{"formula": "Ba4Rh3NbO12", "sg": "R-3m", "xc": "DFT-r2SCAN", "resistivity times mean free path along worst axis [×10⁻¹⁶ Ω m²]": 956}
{"formula": "Pd3AgSb8", "sg": "R-3", "xc": "DFT-r2SCAN", "resistivity times mean free path along worst axis [×10⁻¹⁶ Ω m²]": 26.9}
{"formula": "Ti4NbFe5", "sg": "P4/mmm", "xc": "DFT-r2SCAN", "resistivity times mean free path along worst axis [×10⁻¹⁶ Ω m²]": 28.2}
{"formula": "Y4Co2InGe4", "sg": "C2/m", "xc": "DFT-r2SCAN", "resistivity times mean free path along worst axis [×10⁻¹⁶ Ω m²]": 113}
{"formula": "Ca3Cu6Sn5", "sg": "Immm", "xc": "DFT-r2SCAN", "resistivity times mean free path along worst axis [×10⁻¹⁶ Ω m²]": 24.1}
{"formula": "BaPd4BiP2", "sg": "P4/mmm", "xc": "DFT-r2SCAN", "resistivity times mean free path along worst axis [×10⁻¹⁶ Ω m²]": 92.0}
{"formula": "Ca2Au2Sn", "sg": "C2/c", "xc": "DFT-r2SCAN", "resistivity times mean free path along worst axis [×10⁻¹⁶ Ω m²]": 49.5}
{"formula": "TiVC", "sg": "I-42d", "xc": "DFT-r2SCAN", "resistivity times mean free path along worst axis [×10⁻¹⁶ Ω m²]": 23.3}
{"formula": "MgAl8", "sg": "I4/mmm", "xc": "DFT-r2SCAN", "resistivity times mean free path along worst axis [×10⁻¹⁶ Ω m²]": 6.94}
{"formula": "ScZr2Ir3", "sg": "P-3m1", "xc": "DFT-r2SCAN", "resistivity times mean free path along worst axis [×10⁻¹⁶ Ω m²]": 7.76}
{"formula": "LaZn2Si2", "sg": "I4/mmm", "xc": "DFT-r2SCAN", "resistivity times mean free path along worst axis [×10⁻¹⁶ Ω m²]": 24.6}
{"formula": "MnPdTe2", "sg": "R3m", "xc": "r2SCAN+rVV10", "resistivity times mean free path along worst axis [×10⁻¹⁶ Ω m²]": 49.9, "spin polarisation of current [%]": 41}